How well do first-principles methods describe HoNiB4 (I4/mmm)?

### Lattice constant c
| source | value | notes |
|---|---|---|
| PBE | 8.494 Å | calculated |
| experiment | 8.506 Å | 298 K |

### Lattice constant a
| source | value | notes |
|---|---|---|
| PBE | 7.51 Å | calculated |
| experiment | 7.505 Å | 298 K |